SG4 run on SrSeF6 (space group #12) (remark: doubtful) finished: electron band mass = 1.34 m_e
MACE-MPA-0 (machine-learned potential) run on In4Sb3Bi (space group #215), biaxially strained by +3% in the (001) plane (remark: without LO-TO splitting) finished: highest optical phonon frequency at Γ = 164 1/cm
r2SCAN run on CoCrO3 (space group #148) (remark: doubtful) finished: volume = 9.3 A^3/atom
PET-OMat-S (machine-learned potential) run on MgLi2SiTe4 (space group #121) finished: C44 = 14.96 GPa, ν_VRH = 0.294, longitudinal sound velocity vl (polycrystalline) = 3.402 km s⁻¹, vt (polycrystal) = 1.838 km s⁻¹, elastic Debye temperature θD = 194.8 K
HSE06 run on ZnCd2O3 (space group #9) (remark: doubtful: it includes the strain energy of another functional's geometry) finished: E_f = -1.17 eV/atom
HSE06 run on ReMoB2 (space group #38) finished: E_f = -0.34 eV/atom
HSE06 run on La5Ag (space group #123), +3% biaxial strain in (110), no Poisson relaxation (remark: without LO-TO splitting) finished: highest optical phonon frequency at Γ = 89 1/cm
N12-SX run on NiC2N2SeS (space group Cm) finished: maximum spin magnetic moment on a single atom = 1.519 μ_B
PBEsol run on Hf2TaSn (space group Cmcm) finished: lowest ω_opt(Γ) (< 0 if imaginary) = 68.00 1/cm
SG4 run on BaSrB2O5 (space group P1) finished: electron band mass = 0.51 m_e
HSE06 run on CuAuZnGeS4 (space group #82) finished: volume = 20.1 A^3/atom
HSE12s run on magnesium aluminium oxide spinel (space group #227), +0.8% [110] uniaxial strain finished: calculated E_gap = 7.52 eV
PBEsol run on ZnGa2SeSTe2 (space group #1) (remark: doubtful) finished: static εr = 12.3
r2SCAN run on Sr2BeSb2 (space group #36) finished: D(E) averaged from about 0.2 eV below to about 0.2 eV above EF = 0.058 states/eV per atom
MACE-MPA-0+D3(BJ) (machine-learned potential) run on Y4SeS3Cl4 (space group #42) finished: volume = 26.7 A^3/atom
HSE06 run on AgGaSn (space group #69) finished: E_f = 0.09 eV/atom
r2SCAN run on MnGa (space group Cmcm) finished: ρ_calc = 7.063 g/cc, mean nearest-neighbour distance = 2.542 angstrom, a-axis length = 2.884 angstrom, unit cell dimension b = 10.02 angstrom, c = 4.058 angstrom, mean distance d_avg of the 2 nearest atoms from the Ga site = 2.569 angstrom
LDA run on monocalcium gallate (space group #11) (remark: doubtful: it includes the strain energy of another functional's geometry) finished: E_f = -2.60 eV/atom
MACE-MPA-0 (machine-learned potential) run on CaCu4Cd (space group #216) (remark: without LO-TO splitting) finished: highest optical phonon frequency at Γ = 219 1/cm
PET-OMat-S (machine-learned potential) run on ZrVCu (space group Imma) finished: E_f = -0.01 eV/atom
r2SCAN run on Ga4AlNSb4 (space group #160) (remark: without LO-TO splitting) finished: highest optical phonon frequency at Γ = 594 1/cm
PBEsol run on Mo2SnS6 (space group P-3m1) finished: D(E) averaged from about 0.2 eV below to about 0.2 eV above EF = 0.270 states/eV per atom
optB88-vdW run on Rb3LaCl6 (space group C2/m) finished: E_f = -2.42 eV/atom
GAM run on Y2FeZnC (space group P4/mmm) finished: volume = 18.3 A^3/atom
PBEsol run on Mg2InGa3O8 (space group #166) finished: calculated Eg (direct) = 2.662 eV
BLYP run on Nb2MoZn (space group #123) finished: volume = 17.4 A^3/atom
HISS run on CsRbSn2O3 (space group R-3m), -2.4% biaxial strain in the (10-10) plane, other dimensions held (remark: without LO-TO splitting) finished: highest optical phonon frequency at Γ = 750 1/cm
PBEsol run on WRu2Ni (space group #139) (remark: without LO-TO splitting) finished: highest optical phonon frequency at Γ = 216 1/cm
PET-OMAD-S (machine-learned potential) run on ZrTiPt2Si2 (space group #115) finished: C44 = 75.94 GPa, ν_VRH = 0.329, longitudinal sound velocity vl (polycrystalline) = 5.290 km s⁻¹, vt (polycrystal) = 2.668 km s⁻¹, elastic Debye temperature θD = 342.1 K
OFR2 run on ScNbV2P2 (space group #107) finished: D(E) averaged from about 0.2 eV below to about 0.2 eV above EF = 0.575 states/eV per atom
HSE06 run on ilmenite-type calcium metaplumbate (space group #148) finished: elastic Debye temperature θD = 372.3 K
HSE06 run on Zn2Hg2SSe2Te (space group #25) finished: E_f = -0.53 eV/atom